DFT results

1. BaHfAu₂Ga₂ (space group P-6m2): HISS+SOC theoretical VBM–CBM gap 0.0 eV
2. Sr₆Te₅Se (space group C2/m): MACE-MPA-0 (machine-learned potential) volume per atom 37 Å³/atom
3. Au₃Ag₇In₂ (space group P2/m), Cd substitutional on In (Cd_In), 1 out of 4: HISS density of states within about 0.4 eV of the Fermi energy 0.261 states/eV per atom
4. Sc₈InS₄ (space group I4/m): r2SCAN cell length a 12.18 Å, c-axis lattice parameter 3.625 Å
5. α-NbPd₃, Si substitutional on Pd (Si_Pd) (site 1 of 2), with 16.7% silicon: LDA density of states within about 0.4 eV of the Fermi energy 0.625 states/eV per atom
6. L12 Fe₃Pt (space group Pm-3m), Sn substitutional on Pt (Sn_Pt), 1 out of 8: PBEsol density of states within about 0.4 eV of the Fermi energy 1.223 states/eV per atom, spin polarisation in the vicinity of the Fermi level -23.62 %, maximum site-projected spin moment 2.533 μ_B
7. AgIn4 (space group I4/m), (100) surface, 6.9 Å film: r2SCAN (remark: doubtful: it includes the strain energy of another functional's geometry) surface formation energy 0.3 J m-2
8. Cr3Si-type Ta₃Pt: AM05 density of states within about 0.4 eV of the Fermi energy 0.980 states/eV per atom
9. (110)-oriented WRh₃Al₂ surface (space group P4/mmm), t_film = 12.1 Å: r²SCAN+SOC (remark: doubtful: it includes the strain energy of another functional's geometry) surface formation energy 2.4 J m-2
10. ReFeP, (010)-oriented slab, approximately 8 Å thick: MS-PBEl net spin moment 0.2 μ_B/atom
11. Ni₃In (space group Pm-3m), Mn substitutional on Ni (Mn_Ni), with 4.17% manganese: r²SCAN+rVV10 density of states within about 0.4 eV of the Fermi energy 0.722 states/eV per atom, spin polarisation in the vicinity of the Fermi level -43.41 %, cell spin magnetic moment 10.07 μ_B, maximum site-projected spin moment 3.781 μ_B
12. Zn₂Al₃ (space group P-3m1), Ni substitutional on Al (Ni_Al) (next to 6 Al and 6 Zn), 1 out of 21: r²SCAN+SOC density of states within about 0.4 eV of the Fermi energy 0.382 states/eV per atom